First-principles data

* gaseous VH(NHMe)3⁻, triplet, anion of: hydridotris(methylamido)vanadium: ωB97M-V//ωB97X-D3(BJ) (remark: the singlet is spin-contaminated, so the true gap is probably about twice this) singlet–triplet electronic energy gap (ES − ET) 0.50 eV